## MoSe0.514S1.486 in R3m, random mixed crystal
HSE06 hybrid DFT results
gaps to the conduction edge at other points (near k = (0.33, 0.34, 0.5)): 1.48 eV
gaps to the conduction edge at other points (near k = (0.18, 0.18, 0)): 1.49 eV

## BeCN2 in I-42d, vacant beryllium site, μ_i fixed by the host's decomposition phases
r²SCAN with HSE06 band edges results
formation energy with Fermi level at valence band top (charge +2): 3.98 eV
formation energy with Fermi level at valence band top (charge +1): 4.45 eV
formation energy with Fermi level at valence band top (charge -1): 5.72 eV
formation energy with Fermi level at valence band top (charge -2): 8.11 eV

## titanium silicide Ti3Si in P42/n, (001) slab, outermost layer Ti (out of TiSi), subsurface Si (out of TiSi) and Ti
r2SCAN meta-GGA results
moment within spheres of topmost atoms (Ti): 0.81 μB

## HfZrO4 in P-4m2, neutral O vacancy, site 2g at 0 0.5 0.7, O-rich
r2SCAN meta-GGA results
formation energy: 6.2 eV

## Zn3Mo2O9 in P21/m, N on O's site, site 2e at 0.34 0.25 0.74, in the growth that favours it most
r²SCAN with HSE06 band edges results
formation energy with Fermi level in mid gap: 2.90 eV

## zircon-type ScAsO4 in I41/amd, Sc migration by the vacancy mechanism, charge: 3, path: the easiest
r²SCAN on a learned potential's paths results
migration barrier: 1.98 eV

## Mg2SeS in P3m1, vacant magnesium site, crystallographic site 1a located at 0, 0, 0
HSE06 hybrid DFT results
transition level above valence band (-1/-2): 1.52 eV
transition level below conduction band (-1/-2): 2.33 eV

## wurtzite ZnTe in P63mc, neutral vacant tellurium site, Te-rich conditions
r²SCAN+rVV10 results
formation energy: 3.5 eV

## NiCoAsO6 in P-31c, (10-10) surface, ending in CoO2 (out of CoAsO4) over AsO2 (out of CoAsO4) and Ni2O4
r2SCAN meta-GGA results
tensile surface stress averaged over directions: 0.0 N/m

## monoclinic HfO2, carbon atom occupying an oxygen lattice site complexed with a lanthanum atom occupying a hafnium lattice site
PBE0 results
remark: the host may rearrange around C_O–La_Hf(+5); C_O–La_Hf(+5) may not be converged; the host may rearrange around C_O(+6); C_O(+6) may not be converged
binding energy (positive if they attract) (C_O(+6) + La_Hf(-1) → C_O–La_Hf(+5)): 2.05 eV

## PrCd in Pm-3m, (111) surface, ending in Cd over Pr
r2SCAN meta-GGA results
work function: 3.6 eV

## Zr3CuO in Cmcm, dilute As solute
r2SCAN meta-GGA results
remark: it replaces Cu
heat of solution at saturation: 0.20 eV
change of volume: 1.4 Å³ per solute atom

## Ba7Ga4Sb9 in Pmmn, (001) surface, ending in Sb over Ba, Ba2Sb4, 2 Ga and 2 Ga
r²SCAN+rVV10 results
surface energy: 0.6 J/m²

## YMo2SbO9 in C2/c, tellurium atom occupying an antimony lattice site, growth conditions most conducive to defect formation
r²SCAN with HSE06 band edges results
remark: further charges may be stable
formation energy with Fermi level in mid gap: 0.23 eV

## Heusler ScPd2Pb, (111) slab, outermost layer Pd, subsurface Pb
r2SCAN meta-GGA results
work function: 4.0 eV

## Ta2BSe2 in R-3m
r²SCAN+rVV10 results
formation energy: -0.9 eV per atom

## C7H10N2 in P21/c, vacant carbon site, 4e (0.24, 0.66, 0.52), μ_i from equilibrium with the host's decomposition phases
r²SCAN+rVV10 with HSE06 band edges results
remark: further charges may be stable; From another starting structure this defect rearranged the whole cell, so a lower form exists, its energies are upper limits, and its levels may be wrong
formation energy with Fermi level in mid gap: 0.70 eV

## BaPd(PO4)2 in C2/m, Ba on Pd's site
HSE06 hybrid DFT results
remark: further charges may be stable
transition level above valence band (0/-1): 1.35 eV
transition level below conduction band (0/-1): 1.25 eV
transition level above valence band (-1/-2): 1.36 eV
transition level below conduction band (-1/-2): 1.24 eV

## alpha-NaFeO2-type SrHfN2 in R-3m, C on N's site
r²SCAN with HSE06 band edges results
remark: further charges may be stable
transition level above valence band (+3/0): 0.59 eV
transition level below conduction band (+3/0): 0.60 eV
transition level above valence band (0/-1): 0.70 eV
transition level below conduction band (0/-1): 0.49 eV

## strontium silver copper oxide Sr2AgCuO4 in P4/mmm, (110) slab, outermost layer O, subsurface 2 Sr
r2SCAN meta-GGA results
work function: 2.8 eV

## Ni3Mo2O8(SeO3) in P-1, (100) slab, outermost layer O, subsurface Ni, O, O and MoO
r²SCAN+U results
surface energy: 0.7 J/m²

## titanium tantalum nitride Ti7TaN8 in Fm-3m, isolated Mn solute atom
r2SCAN meta-GGA results
remark: it replaces Ta
heat of solution at saturation: -0.21 eV
change of volume: -1.4 Å³ per solute atom
solute moment: 3.7 μB

## SnSi2O6 in C2/c, (100) slab, outermost layer 2 O, subsurface Si, from the bulk band edges
HSE06 hybrid DFT results
ionization potential: 9.6 eV

## SrCa8As6 in R-3, As vacancy
HSE06 hybrid DFT results
remark: further charges may be stable
transition level above valence band (+2/+1): 0.63 eV
transition level below conduction band (+2/+1): 1.41 eV

## magnesium mercury selenide MgHgSe2 in P-4m2, selenium-on-mercury antisite
HSE06 hybrid DFT results
transition level above valence band (+2/+1): 0.38 eV
transition level below conduction band (+2/+1): 1.13 eV
transition level above valence band (+1/0): 0.51 eV
transition level below conduction band (+1/0): 1.00 eV
transition level above valence band (0/-2): 1.50 eV
transition level below conduction band (0/-2): 0.01 eV

## Ti(SeO3)2 in P21/c, Ga on Ti's site
r²SCAN with HSE06 band edges results
unpaired electrons (charge +1): 0.00
unpaired electrons (charge 0): 1
unpaired electrons (charge -1): 0.00

## Rb2SiAs2 in Ibam, (110) surface, ending in Rb over As, from the bulk band edges
HSE06 hybrid DFT results
remark: The ionisation energy lies outside the usual range, so it may be wrong
ionization potential: 1.9 eV

## bismuth gallium oxide BiGaO3 in Pcca, (001) slab, outermost layer half a layer of O, subsurface Ga, from the bulk band edges
HSE06 hybrid DFT results
electron affinity: 4.0 eV

## Er2Fe2Si2C in C2/m, (100) slab, outermost layer half a layer of C, subsurface Er
r2SCAN meta-GGA results
tensile surface stress averaged over directions: 1.2 N/m

## barium niobium oxide Ba2Nb2O7 in Cmc21, titanium atom occupying a niobium lattice site, crystallographic site 4a located at 0, 0.44, 0.99
r²SCAN with HSE06 band edges results
remark: further charges may be stable
unpaired electrons (charge +2): 1
unpaired electrons (charge -1): 0.00

## gamma-TeO2 in P212121, (010) surface, ending in Te over O
r2SCAN meta-GGA results
outer atoms move out from slab middle (Te): -0.17 Å

## barium zirconium oxide Ba6ZrO8 in Fm-3m, (111) slab, outermost layer half a layer of Ba, subsurface O
r2SCAN meta-GGA results
outer atoms move out from slab middle (Ba): -0.27 Å